Mn2Pb5BiO10 (I4/mmm)
functional: PBE+U
unit cell dimension a: 5.486 Å
cell parameter along the c axis: 18.02 Å